[HSE06 on r2SCAN geometries] a-In-Zn-O (cation ratio In:Zn = 1:5), Zn atom (bonded to 4 O; 2.86 Å from the defect) at interstitial H (charge +1; as a hydroxyl; nearest metals Zn at 2.2 Å, Zn at 2.3 Å, Zn at 2.5 Å, Zn at 2.8 Å and Zn at 2.9 Å) (remark: such values missed their lab check; a learned potential made the glass): ⁶⁷Zn NMR quadrupolar coupling parameter C_Q = 17.9 MHz
[r2SCAN on r2SCAN+rVV10 geometries] hydroxylated wurtzite ZnO(0001), with 5.6 bridging OH per nm², surface Zn atom (bonded to 4 O, and to O of the adsorbate; 1.1 Å below the adsorbate-free surface's top heavy atom; one of 2 alike) beside the adsorbed product of the step OH* + MeOH → OMe* + H2O, coverage 0.92 per nm² (remark: the slab has an unscreened polarization field; the product may have lower forms): ground-state Bader charge of Zn = 1.32 e, QTAIM charge of Zn in the presence of the core hole, including the hole's charge = 1.89 e
[r²SCAN] a-In-Zn-O (cation ratio In:Zn = 5:1), In atom (with a share of the trapped electrons; neighbours O at 2.09, 2.17, 2.17 and 2.17 Å; nearest metal In at 2.87 Å; 2.67 Å from the defect) at interstitial H (charge -1; as a hydroxyl; nearest metals Zn at 2.5 Å, Zn at 2.6 Å, In at 2.7 Å, In at 2.7 Å and In at 2.8 Å) (remark: not checked against measurements; a learned potential made the glass; it may ionize in a larger cell; metals trap two of the electrons, and in HSE06 such forms are almost never as stable as charge +1; without the cell's charged background, about 0.2 eV higher per unit of positive charge; with the core hole its sign may differ): initial-state In 1s core-level shift (CLS) from the mean In binding energy in the defect-free film = 0.27 eV, defect-induced initial-state shift in the In 1s binding energy of the same atom = 0.51 eV
[r²SCAN] CuAu-I ordered In₀.₅Ga₀.₅As, Si replacing In next to the H interstitial, In and Ga in alternate (001) planes (the real alloy is mostly random), charge 0, atom: As with 1 Si at 2.39 Å, 2 Ga at 2.51 to 2.52 Å and 1 In at 2.65 Å, 2.4 Å from the defect: ground-state Bader charge of As = -0.76 e, defect-induced change in the Bader charge on arsenic = -0.07 e